First-principles data

- Ni2PdPt (R-3m): EAM (force field) bulk modulus 178 GPa
- O4SiZn2-V (Imma), cobalt replacing silicon, on 1 of 4 sublattice sites: r²SCAN substitution energy 6.20 eV